Simulation summary

When trigonal Mo2SeS3 in P3m1, #156 is calculated with r²SCAN, the powder d_eff is 12.0 pm/V, the largest second-harmonic generation d coefficient for all-parallel polarisations is 23.4 pm/V and the Miller δ is 0.009 pm/V. When monoclinic Cs2CdV2O6Cl2 in Cm, #8 is calculated with r²SCAN, the powder d_eff is 2.86 pm/V, the largest second-harmonic generation d coefficient for all-parallel polarisations is 4.39 pm/V and the Miller δ is 0.273 pm/V. When orthorhombic barium scandium indium sulfide (Ba2ScInS5) in Cmc2_1, #36 is calculated with r²SCAN, the powder d_eff is 5.94 pm/V, the largest second-harmonic generation d coefficient for all-parallel polarisations is 10.3 pm/V and the Miller δ is 0.064 pm/V. When monoclinic YScSi2O7 in C2, #5 is calculated with r²SCAN, the powder d_eff is 0.70 pm/V, the largest second-harmonic generation d coefficient for all-parallel polarisations is 0.94 pm/V and the Miller δ is 0.064 pm/V. We ran r²SCAN on MgCdS2 in I-42d and found that its powder d_eff is 5.62 pm/V, its largest second-harmonic generation d coefficient for all-parallel polarisations is 7.67 pm/V and its Miller δ is 0.131 pm/V. When rippite (KNbSi2O7) is calculated with r²SCAN, the powder d_eff is 3.67 pm/V, the largest second-harmonic generation d coefficient for all-parallel polarisations is 6.25 pm/V and the Miller δ is 0.455 pm/V. We ran r²SCAN on orthorhombic zinc titanium oxide (Zn3Ti2O7) in Cmc2_1, #36 and found that its powder d_eff is 8.67 pm/V, its largest second-harmonic generation d coefficient for all-parallel polarisations is 14.2 pm/V and its Miller δ is 0.081 pm/V. We ran r²SCAN on hexagonal yttrium scandium oxide (YScO3) in P6_3cm, #185 and found that its powder d_eff is 0.43 pm/V, its largest second-harmonic generation d coefficient for all-parallel polarisations is 0.85 pm/V and its Miller δ is 0.017 pm/V.